We ran B2GP-PLYP-D3(BJ)//ωB97X-D3(BJ) on the gas-phase dipolar dissociation e⁻ + Fe(CO)<sub>4</sub>(PH<sub>3</sub>) → Fe(CO)<sub>3</sub>(PH<sub>3</sub>)⁻ + CO⁺ + e⁻ (remark: not checked against measurements; spin-contaminated) and found that its thermodynamic energy threshold E<sub>thr</sub> at 0 K is 14.26 eV.
When F⁻ production by DEA to gas-phase FCN with CN as the neutral fragment (parent molecule: cyanogen fluoride) is calculated with CCSD(T)//ωB97X-D3(BJ) (remark: not checked against measurements), the thermodynamic energy threshold E<sub>thr</sub> at 0 K is 1.85 eV.
We ran ωB97M-V//ωB97X-D3(BJ) on the gas-phase dissociative ionization e⁻ + Hthd → (CH3)2CC(OH)CHC(O)C(CH3)3 + CH3⁺ + 2 e⁻ (parent molecule: 2,2,6,6-tetramethyl-3,5-heptanedione (enol)) and found that its thermodynamic energy threshold E<sub>thr</sub> at 0 K is 12.90 eV.
We ran ωB97M-V//ωB97X-D3(BJ) on the gas-phase dissociative ionization e⁻ + SeMe(SH) → SeMe + SH⁺ + 2 e⁻ (remark: not checked against measurements) and found that its thermodynamic energy threshold E<sub>thr</sub> at 0 K is 12.75 eV.
We ran PBE0-D3(BJ)//ωB97X-D3(BJ) on electron-attachment-induced NH₂ loss from gas-phase IrCl₂(NH₂) giving IrCl₂⁻ (remark: not checked against measurements) and found that its thermodynamic energy threshold E<sub>thr</sub> at 0 K is -0.24 eV.
When the process CCl<sub>2</sub>BrI(g) + e⁻ → CCl<sub>2</sub>Br(g) + I⁺(g) + 2e⁻ is calculated with B2GP-PLYP-D3(BJ)//ωB97X-D3(BJ) (remark: this method's mean absolute error is over its lab check's limit), the thermodynamic energy threshold E<sub>thr</sub> at 0 K is 11.90 eV.
We ran ωB97M-V//ωB97X-D3(BJ) on the gas-phase ion-pair formation e⁻ + ZrF(NH2) → ZrF⁺ + NH2⁻ + e⁻ (remark: not checked against measurements; a ground state's spin is unsure) and found that its thermodynamic energy threshold E<sub>thr</sub> at 0 K is 10.29 eV.
We ran PBE0-D3(BJ)//ωB97X-D3(BJ) on the gas-phase dissociative electron attachment e⁻ + BH2(NMe2) → BH2⁻ + NMe2 (remark: not checked against measurements; a ground state's spin is unsure) and found that its thermodynamic energy threshold E<sub>thr</sub> at 0 K is 5.11 eV.
We ran CCSD(T)//ωB97X-D3(BJ) on dissociative electron ionisation of an isolated TaOBr<sub>2</sub> molecule into TaBr<sub>2</sub>⁺, atomic oxygen and 2 outgoing electrons (remark: not checked against measurements) and found that its thermodynamic energy threshold E<sub>thr</sub> at 0 K is 15.82 eV.
When the gas-phase dissociative electron attachment e⁻ + RhCp(PH3) → RhCp⁻ + PH3 is calculated with ωB97M-V//ωB97X-D3(BJ) (remark: not checked against measurements; a ground state's spin is unsure), the thermodynamic energy threshold E<sub>thr</sub> at 0 K is 0.89 eV.
We ran ωB97M-V//ωB97X-D3(BJ) on the O-loss channel forming SF⁻ in DEA to gaseous SOF (remark: not checked against measurements) and found that its thermodynamic energy threshold E<sub>thr</sub> at 0 K is 3.13 eV.
When the gas-phase dissociative ionization e⁻ + CHClI2 → CHI2 + Cl⁺ + 2 e⁻ is calculated with CCSD(T)//ωB97X-D3(BJ), the thermodynamic energy threshold E<sub>thr</sub> at 0 K is 15.97 eV.
When the gas-phase ion-pair formation e⁻ + ZnH(NHtBu) → Zn(NHtBu)⁺ + H⁻ + e⁻ is calculated with B2GP-PLYP-D3(BJ)//ωB97X-D3(BJ) (remark: not checked against measurements), the thermodynamic energy threshold E<sub>thr</sub> at 0 K is 10.20 eV.
When the gas-phase dissociative ionization e⁻ + Mo(NtBu)2H → Mo(NtBu)H + NtBu⁺ (rearranged) + 2 e⁻ is calculated with ωB97M-V//ωB97X-D3(BJ) (remark: not checked against measurements; the double hybrid and the other functionals disagree), the thermodynamic energy threshold E<sub>thr</sub> at 0 K is 10.68 eV.
We ran CCSD(T)//ωB97X-D3(BJ) on the gas-phase dissociative electron attachment e⁻ + Si2Cl6 → SiCl3⁻ + SiCl3 (remark: not checked against measurements) and found that its thermodynamic energy threshold E<sub>thr</sub> at 0 K is 0.45 eV.
When the production of SiH<sub>3</sub>O⁻ plus SiH<sub>3</sub> by dissociative attachment of a free electron to vapor-phase (SiH<sub>3</sub>)<sub>2</sub>O is calculated with CCSD(T)//ωB97X-D3(BJ) (remark: not checked against measurements), the thermodynamic energy threshold E<sub>thr</sub> at 0 K is 2.27 eV.
When dissociative electron ionisation of an isolated HfCl<sub>4</sub>(AsH<sub>3</sub>) molecule into HfCl<sub>3</sub>(AsH<sub>3</sub>)⁺, atomic chlorine and 2 outgoing electrons is calculated with r2SCAN-D4//ωB97X-D3(BJ) (remark: not checked against measurements), the thermodynamic energy threshold E<sub>thr</sub> at 0 K is 11.25 eV.
We ran CCSD(T)//ωB97X-D3(BJ) on the gas-phase dissociative ionization e⁻ + Al(OH) → Al⁺ + OH + 2 e⁻ (remark: not checked against measurements) and found that its thermodynamic energy threshold E<sub>thr</sub> at 0 K is 11.59 eV.
We ran CCSD(T)//ωB97X-D3(BJ) on the I-loss channel forming C<sub>2</sub>F<sub>3</sub>⁻ in DEA to gaseous C<sub>2</sub>F<sub>3</sub>I (parent molecule: trifluoroiodoethylene) (remark: not checked against measurements) and found that its thermodynamic energy threshold E<sub>thr</sub> at 0 K is 0.48 eV.
When the gas-phase dissociative ionization e⁻ + SiH2(NEt2) → SiH2⁺ + NEt2 + 2 e⁻ is calculated with PBE0-D3(BJ)//ωB97X-D3(BJ) (remark: not checked against measurements), the thermodynamic energy threshold E<sub>thr</sub> at 0 K is 11.95 eV.
When dissociative electron ionisation of an isolated CFCl<sub>2</sub>Br molecule into CFCl<sub>2</sub>⁺, atomic bromine and 2 outgoing electrons is calculated with r2SCAN-D4//ωB97X-D3(BJ), the thermodynamic energy threshold E<sub>thr</sub> at 0 K is 10.61 eV.
When Cl⁻ production by DEA to gas-phase GeCl<sub>2</sub>(NH<sub>2</sub>) with GeCl(NH<sub>2</sub>) as the neutral fragment is calculated with ωB97M-V//ωB97X-D3(BJ) (remark: not checked against measurements), the thermodynamic energy threshold E<sub>thr</sub> at 0 K is -1.70 eV.
We ran PBE0-D3(BJ)//ωB97X-D3(BJ) on the gas-phase reaction e + TaF(OH) → OH⁺ + TaF + 2e (remark: not checked against measurements; a ground state's spin is unsure) and found that its thermodynamic energy threshold E<sub>thr</sub> at 0 K is 18.55 eV.
When the gas-phase dissociative ionization e⁻ + dmae → (CH3)2NCH2CH2⁺ (rearranged) + O + 2 e⁻ (parent molecule: 2-dimethylaminoethoxyl radical) is calculated with CCSD(T)//ωB97X-D3(BJ) (remark: not checked against measurements), the thermodynamic energy threshold E<sub>thr</sub> at 0 K is 8.59 eV.